formula  case  method  result
an isolated pair of neutral N and Cl atoms  lowest electronic state found, positive if the Cl end is positive  scalar-relativistic r2SCAN  electric dipole moment at an internuclear distance of 1.4 Å 1.72 D
gaseous Pt(PF3)4  -  PBE0-D3(BJ)  μ 0.00 D; HOMO energy -8.06 eV; calculated ε_LUMO − ε_HOMO 7.44 eV; zero-point correction 111.4 kJ/mol; Sm° (T = 298 K) 619 J/(mol K)
Rb–Ru pair (neutral atoms, isolated)  lowest-energy state found, μ > 0 for Ru(δ+) polarity  scalar-relativistic r2SCAN  electric dipole moment at an internuclear distance of 2.2 Å -5.97 D; electric dipole moment at an internuclear distance of 2.4 Å -6.34 D; electric dipole moment at an internuclear distance of 2.6 Å -6.78 D
F–Al pair (neutral atoms, isolated)  lowest-energy state found, μ > 0 for Al(δ+) polarity  scalar-relativistic r2SCAN  electric dipole moment at an internuclear distance of 0.8 Å 0.42 D; electric dipole moment at an internuclear distance of 0.9 Å -0.88 D; electric dipole moment at an internuclear distance of 1 Å -0.95 D; electric dipole moment at an internuclear distance of 1.1 Å -0.81 D; electric dipole moment at an internuclear distance of 1.2 Å -0.58 D; electric dipole moment at an internuclear distance of 1.3 Å -0.27 D
Cu–Ag pair (neutral atoms, isolated)  lowest-energy state found, μ > 0 for Ag(δ+) polarity  scalar-relativistic r2SCAN  electric dipole moment at an internuclear distance of 2.2 Å 0.40 D
Na–Pt pair (neutral atoms, isolated)  lowest-energy state found, μ > 0 for Pt(δ+) polarity  scalar-relativistic r2SCAN  electric dipole moment at an internuclear distance of 0.6 Å 0.69 D; electric dipole moment at an internuclear distance of 0.7 Å 1.25 D; electric dipole moment at an internuclear distance of 0.8 Å -2.56 D; electric dipole moment at an internuclear distance of 0.9 Å -2.53 D; electric dipole moment at an internuclear distance of 1 Å 2.44 D; electric dipole moment at an internuclear distance of 1.1 Å 2.09 D
gaseous [ZnClBr]2  -  PBE0-D3(BJ)  molecular dipole moment 0.01 D; HOMO level -8.38 eV; calculated energy difference between the LUMO and the HOMO 6.44 eV; ZPE correction to the electronic energy 12.9 kJ/mol; standard-state entropy at 298 K 433 J/(mol K); harmonic vibrational frequency of the most intense IR band 345 1/cm
gaseous SeH(OEt)  -  PBE0-D3(BJ)  molecular dipole moment 1.42 D; HOMO level -6.72 eV; calculated energy difference between the LUMO and the HOMO 5.59 eV; ZPE correction to the electronic energy 204.1 kJ/mol; standard-state entropy at 298 K 329 J/(mol K); harmonic vibrational frequency of the most intense IR band 1081 1/cm
gaseous TiCp(OEt)3  -  PBE0-D3(BJ)  molecular dipole moment 1.71 D; HOMO level -6.81 eV; calculated energy difference between the LUMO and the HOMO 6.24 eV; ZPE correction to the electronic energy 776.8 kJ/mol; standard-state entropy at 298 K 585 J/(mol K); harmonic vibrational frequency of the most intense IR band 1182 1/cm
gaseous BH3(AsH3)  name: (arsine)trihydridoboron  ωB97M-V without VV10//ωB97X-D3(BJ)  electric dipole moment 3.88 D
gaseous Ti(N(CH3)2)2(SiH3)Cl  -  ωB97X-D3(BJ)  electric dipole moment 4.27 D
gaseous CF3  -  PBE0-D3(BJ)  molecular dipole moment 0.27 D; HOMO level -7.96 eV; calculated energy difference between the LUMO and the HOMO 5.58 eV; ZPE correction to the electronic energy 32.3 kJ/mol; standard-state entropy at 298 K 264 J/(mol K); harmonic vibrational frequency of the most intense IR band 1281 1/cm
gaseous LuMe3  -  PBE0-D3(BJ)  molecular dipole moment 3.94 D; HOMO level -6.43 eV; calculated energy difference between the LUMO and the HOMO 4.64 eV; ZPE correction to the electronic energy 260.8 kJ/mol; standard-state entropy at 298 K 406 J/(mol K); harmonic vibrational frequency of the most intense IR band 427 1/cm
gaseous NiHF  name: fluorohydridonickel  ωB97M-V without VV10//ωB97X-D3(BJ)  electric dipole moment 2.28 D
gaseous Hf(SH)4  -  PBE0-D3(BJ)  molecular dipole moment 0.00 D; HOMO level -7.91 eV; calculated energy difference between the LUMO and the HOMO 5.83 eV; ZPE correction to the electronic energy 90.7 kJ/mol; standard-state entropy at 298 K 441 J/(mol K); harmonic vibrational frequency of the most intense IR band 344 1/cm
gaseous IrO(MeCp)  -  ωB97X-D3(BJ)  electric dipole moment 5.65 D